Task: estimate the r2SCAN-D4//ωB97X-D3(BJ) result for the gas-phase ligand exchange WH2Cp2 + AlH3 → WH3Cp + AlH2Cp (remark: not checked against measurements; strong spin-orbit coupling is left out).
Answer: transition-state enthalpy at 298 K (relative to the separated reactants, triplet path, step 1 of 2) 56.3 kJ/mol

Task: estimate the PW6B95-D3(BJ)//ωB97X-D3(BJ) result for the metathesis reaction TaF5 + Al(CH3)3 → Ta(CH3)F4 + Al(CH3)2F in the gas phase (remark: not checked against measurements).
Answer: transition-state enthalpy at 298 K (relative to the separated reactants, singlet path, step 2 of 2) -82.5 kJ/mol